Computed values

crystal & symmetry & system & functional & remark & result \\
\hline
3R-ZrCl2 & - & - & r2SCAN+rVV10 & - & Zr RMS displacement per axis at 0 K 0.035 Å; Cl RMS displacement per axis at 0 K 0.049 Å \\
MoY6O12 & No. 148 & - & r²SCAN & - & root mean square displacement (RMSD) of oxygen atoms along a single axis at 0 K 5.6 pm; root mean square displacement (RMSD) of oxygen atoms along a single axis at 300 K 8.1 pm; root mean square displacement (RMSD) of yttrium atoms along a single axis at 0 K 3.6 pm; root mean square displacement (RMSD) of yttrium atoms along a single axis at 300 K 6.9 pm; root mean square displacement (RMSD) of molybdenum atoms along a single axis at 0 K 3.1 pm; root mean square displacement (RMSD) of molybdenum atoms along a single axis at 300 K 6.0 pm \\
MgCN2 & No. 194 & T = 600 K & r²SCAN & - & 50% quantile of the κ_L-weighted phonon frequency distribution 171 cm⁻¹; 90% quantile of the κ_L-weighted phonon frequency distribution 284 cm⁻¹ \\
Pd(SeO3)2 & P21/c & - & r²SCAN & - & phonon cutoff frequency 806 cm⁻¹; mean vibrational frequency 391 cm⁻¹; Debye characteristic temperature from the first moment of the phonon spectrum 749 K; maximum phonon gap 129 cm⁻¹; zero-point vibrational energy (ZPVE) 72.6 meV/atom; specific heat c_v at 298 K 0.453 J/(g K) \\
V2SrO5 & No. 59 & - & r2SCAN+U and HSE06 & - & frequency of the most intense IR-active phonon 539 cm⁻¹; IR intensity of the most intense mode 1850 km/mol; total IR intensity 6365 km/mol; highest polar LO phonon frequency 1015 cm⁻¹ \\
Zr4YO9 & No. 1 & - & r²SCAN & - & vibrational contribution to the free energy at 50 K 65 meV/atom; vibrational contribution to the free energy at 100 K 63 meV/atom; vibrational contribution to the free energy at 200 K 55 meV/atom; vibrational contribution to the free energy at 298 K 40 meV/atom; vibrational contribution to the free energy at 600 K -44 meV/atom; vibrational contribution to the free energy at 1000 K -211 meV/atom \\
Ag5PS4Cl2 & No. 38 & - & r²SCAN & - & heat of formation -0.40 eV per atom \\
NaCl-type BiY & - & positive charge carriers (holes) & r2SCAN + SOC & The undoped crystal's own electrons and holes change the coefficient by 10 μV/K or more up to 10²¹ per cm³ at 300 K, up to 10²¹ at 600 K and up to 10²¹ at 900 K, and the second set's often at heavier doping and lower temperature too. Those values, of which some even have their sign reversed, hang on the overlap, and on giving electrons and holes the same relaxation time. r2SCAN can close a real gap. HSE06 gives these bands no gap & maximum S²σ/τ at 900 K 6e-05 ×10¹⁰ W/(m K² s) \\
MgRb3H5 & No. 140 & - & r²SCAN & - & optical dielectric constant 2.71; ε_0 − ε_∞ 5.69; refraction index 1.65; refractive index anisotropy (Δn) 0.009; sub-gap reflectivity R 0.060; α_el 16.6 Å³ per formula unit \\
BaAg2SnTeS3 & P1 & - & r2SCAN + SOC & The undoped crystal's own electrons and holes change the coefficient by 10 μV/K or more up to 10¹⁸ per cm³ at 900 K, and the second set's often at heavier doping and lower temperature too. Those values hang on the gap, and on giving electrons and holes the same relaxation time. r2SCAN usually makes a gap too narrow. HSE06 gives these bands a gap of 1.31 eV & Seebeck coefficient S (undoped, DOS scattering, 600 K) -122 μV K⁻¹; Seebeck coefficient S (undoped, DOS scattering, 900 K) 140 μV K⁻¹ \\
HgIr2S4 & Fd-3m & at 300 K & r²SCAN & - & median free path ℓ of the phonons that carry heat 67 nm; median v_g (heat carriers) 2.1 km/s; median τ of heat-carrying phonons 37 ps \\
Sc5Rh4Si10 & P4/mbm & - & GGA-PBEsol & - & a-axis plasma energy 1.9 eV; ħω_p,c 4.3 eV \\
Ag2MgTiS4 & I-4 & - & r²SCAN & without LO-TO splitting & highest Γ-point phonon frequency 407 cm⁻¹ \\
Y2CuO4 & I4/mmm & - & r²SCAN & has imaginary modes & lowest phonon frequency ω_min (imaginary shown as negative) -161 cm⁻¹; phonon cutoff frequency 657 cm⁻¹; highest zone-centre LO frequency 657 cm⁻¹ \\
MgSr2Ge2O7 melilite & - & - & r²SCAN & - & phonon cutoff frequency 869 cm⁻¹; highest zone-centre LO frequency 869 cm⁻¹; mean vibrational frequency 359 cm⁻¹; Debye characteristic temperature from the first moment of the phonon spectrum 688 K; maximum phonon gap 137 cm⁻¹; zero-point vibrational energy (ZPVE) 66.7 meV/atom \\
M'-TaYbO4 & - & T = 300 K & r²SCAN & - & median free path ℓ of the phonons that carry heat 23 nm; median v_g (heat carriers) 2.6 km/s; median τ of heat-carrying phonons 8.5 ps \\
double perovskite SmSr2SbO6 & - & T = 300 K & r²SCAN & - & lattice thermal conductivity along the a axis within a single 100 nm grain 2.2 W/mK; b-axis lattice thermal conductivity of a single 100 nm grain 2.2 W/mK; intragranular κ_lat along the c axis (grain size 100 nm) 2.1 W/mK \\
sanbornite (BaSi2O5) & - & - & r²SCAN & - & elastic compliance constant s11 at T = 0 K 12.2 1/TPa; elastic compliance constant s22 at T = 0 K 7.75 1/TPa; elastic compliance constant s33 at T = 0 K 14.1 1/TPa; elastic compliance constant s12 at T = 0 K -2.33 1/TPa; elastic compliance constant s13 at T = 0 K -5.01 1/TPa; elastic compliance constant s23 at T = 0 K -0.74 1/TPa \\
MnSrN2 & No. 14 & - & r²SCAN & - & average Sr vibrational frequency ω_av 124 cm⁻¹; average Mn vibrational frequency ω_av 287 cm⁻¹; average N vibrational frequency ω_av 431 cm⁻¹ \\
As2Te5 & C2/m & holes & r2SCAN + SOC & The undoped crystal's own electrons and holes change the coefficient by 10 μV/K or more up to 10²⁰ per cm³ at 300 K, up to 10²⁰ at 600 K and up to 10²¹ at 900 K, and the second set's often at heavier doping and lower temperature too. Those values, of which some even have their sign reversed, hang on the overlap, and on giving electrons and holes the same relaxation time. r2SCAN can close a real gap. HSE06 gives these bands no gap & maximum S²σ/τ at 300 K 7.7 ×10¹⁰ W/(m K² s); maximum S²σ/τ at 600 K 19 ×10¹⁰ W/(m K² s); maximum S²σ/τ at 900 K 24 ×10¹⁰ W/(m K² s) \\
BaMgS2 & Pmmn & holes & HSE06 + SOC & - & thermopower S with 1e+18 carriers/cm³ at 300 K 473 μV K⁻¹; thermopower S with 1e+19 carriers/cm³ at 300 K 284 μV K⁻¹; thermopower S with 1e+20 carriers/cm³ at 300 K 155 μV K⁻¹; thermopower S with 1e+21 carriers/cm³ at 300 K 104 μV K⁻¹ \\
Ag2Au3 & I4/mmm & - & PBEsol + SOC & - & Tc with μ* = 0.10 0.00 K; Tc with μ* = 0.16 0.00 K \\
L12 SnNi3 & No. 221 & - & PBEsol + SOC & - & ħω_ph at 50% of cumulative ρ(77 K) 16 meV \\
NaClO4·2H2O & No. 2 & - & r2SCAN and r2SCAN+rVV10 & - & optical dielectric constant 2.09; ε_0 − ε_∞ 2.67; refraction index 1.45; refractive index anisotropy (Δn) 0.033; sub-gap reflectivity R 0.033; α_el 8.15 Å³ per formula unit \\
Zn4TeSe3 & No. 215 & 3d5/2 core orbital of tellurium & HSE & - & E_B measured from E_VBM 568.79 eV \\
SbSe2 & No. 12 & T = 300 K & r2SCAN+rVV10 & - & lattice component of thermal conductivity (κ_l) 1.8 W/mK; κ_lat without phonon-isotope scattering 1.8 W/mK; phonon thermal conductivity for a grain size of 100 nm 1.4 W/mK; phononic thermal diffusivity 1.2 mm²/s; C_V/V 1.41 MJ/(m³ K); specific-heat-weighted anharmonic phonon linewidth in percent of frequency 5.4 \\
BeCu2SiTe4 & No. 121 & - & r2SCAN + SOC & The undoped crystal's own electrons and holes change the coefficient by 10 μV/K or more up to 10¹⁸ per cm³ at 300 K, up to 10¹⁹ at 600 K and up to 10²⁰ at 900 K, and the second set's often at heavier doping and lower temperature too. Those values, of which some even have their sign reversed, hang on the gap, and on giving electrons and holes the same relaxation time. r2SCAN usually makes a gap too narrow. HSE06 gives these bands a gap of 0.64 eV & Seebeck coefficient S (undoped, DOS scattering, 300 K) 106 μV K⁻¹; Seebeck coefficient S (undoped, DOS scattering, 600 K) -13 μV K⁻¹; Seebeck coefficient S (undoped, DOS scattering, 900 K) -23 μV K⁻¹ \\
TeS2 & No. 5 & - & r2SCAN+rVV10 and r2SCAN & - & elastic tensor component C46 -9.4 GPa \\
CoCa4O6 & No. 167 & - & r2SCAN+U & - & mean on-site interatomic force constant (IFC) for Ca 143 N/m; mean on-site interatomic force constant (IFC) for Co 479 N/m; mean on-site interatomic force constant (IFC) for O 162 N/m \\
Cr3Si & Pm-3n & - & r²SCAN & - & pressure derivative of the highest mode frequency 5.3 cm-1/GPa; mode Grüneisen parameter of the highest-frequency phonon 1.81; minimum phonon Gruneisen parameter with a low-frequency cutoff of 50 cm-1 0.49; bulk modulus B 142 GPa \\
Mn2Zr & No. 194 & - & r²SCAN & - & Zr RMS displacement per axis at 0 K 0.036 Å; Mn RMS displacement per axis at 0 K 0.042 Å \\
Al2CaSrSi2N6 & No. 1 & positive charge carriers (holes) & HSE06 + SOC & - & thermopower S with 1e+18 carriers/cm³ at 900 K 703 μV K⁻¹; thermopower S with 1e+19 carriers/cm³ at 900 K 505 μV K⁻¹; thermopower S with 1e+20 carriers/cm³ at 900 K 308 μV K⁻¹; thermopower S with 1e+21 carriers/cm³ at 900 K 131 μV K⁻¹ \\